DFT results

DFT (r2SCAN) predicts that orthorhombic aluminum niobate (Cmcm) (remark: doubtful: two programs disagree under PBEsol) has a heat of formation of -2.99 eV/atom. DFT (PBEsol) gives tetragonal K2ZrF4Br2 (I4/mmm) a heat of formation of -2.88 eV/atom. r2SCAN+D4+SOC gives trigonal Ba2Ag6In (P-3m1) a heat of formation of -0.18 eV/atom. SOGGA gives rhombohedral EuCa6 (R-3) (remark: doubtful: it includes the strain energy of another functional's geometry) a heat of formation of 0.02 eV/atom. SCAN predicts that trigonal Be2PbS3 (P-3m1) (remark: doubtful: it includes the strain energy of another functional's geometry) has a heat of formation of -0.48 eV/atom. DFT (PBEsol) gives hexagonal Ca3Ta2O3Te4 (P63) a heat of formation of -1.73 eV/atom. DFT (PBEsol) predicts that tetragonal Cu2CdGeTe4 (I-42m) has a heat of formation of -0.03 eV/atom. DFT (r2SCAN) gives Sn2Zn3S3Se2 (R3m) (remark: doubtful: it includes the strain energy of another functional's geometry) a heat of formation of -0.59 eV/atom. DFT (PBEsol) gives orthorhombic IrPtCu2Al2 (Fmm2) a heat of formation of -0.14 eV/atom. TPSS gives CaZrSiGeO7 (P1) (remark: doubtful: it includes the strain energy of another functional's geometry) a heat of formation of -2.80 eV/atom. PET-OMat-S (machine-learned potential) predicts that trigonal Li3YSb2 (P-3m1) has a heat of formation of -0.83 eV/atom. DFT (PBEsol) predicts that tetragonal KScSe2 (P4/mbm) has a heat of formation of -1.28 eV/atom. DFT (PBEsol) predicts that orthorhombic Sc2MnNi2 (Immm) (remark: not the ground state) has a heat of formation of -0.31 eV/atom. WC gives MgSn2PbTe4 (P2/m) a heat of formation of -0.46 eV/atom. PET-OMat-S (machine-learned potential) gives hexagonal Sc4GaC2Pb (P-6m2) a heat of formation of -0.60 eV/atom. DFT (LDA) gives orthorhombic MgIr2S6 (Cmmm) (remark: doubtful: it includes the strain energy of another functional's geometry) a heat of formation of -0.43 eV/atom. PET-OMat-S (machine-learned potential) predicts that tetragonal Sr2CaNAs (P4/mmm) has a heat of formation of -0.95 eV/atom. MACE-MPA-0 (machine-learned potential) predicts that Ta3NbW2Ag2 (Pmm2) (remark: doubtful: it relaxed to a cell whose proportions differ from the given one's by over 8%) has a heat of formation of 0.18 eV/atom. DFT (PBEsol) predicts that tetragonal Co2CuIn2 (I4/mmm) has a heat of formation of 0.15 eV/atom. DFT (r2SCAN) gives orthorhombic TaV2C2 (Immm) a heat of formation of -0.67 eV/atom. DFT (r2SCAN) gives triclinic Na4AuI2Cl (P-1) a heat of formation of -1.32 eV/atom. DFT (PBEsol) predicts that rhombohedral Pb3Ge12Si (R3m) has a heat of formation of 0.17 eV/atom. RPA@r2SCAN predicts that cubic TiV2Cr (Fm-3m) has a heat of formation of 0.05 eV/atom. DFT (r2SCAN) predicts that monoclinic VAg4 (C2/m) has a heat of formation of 0.18 eV/atom.